[GGA-PBEsol] HfS6Zr2 in C2/m (remark: doubtful: it includes the strain energy of another functional's geometry): formation energy per atom = -1.60 eV/atom
[HSE06] Ba2CdP2 in Cmc21: computed minimum direct energy gap = 1.387 eV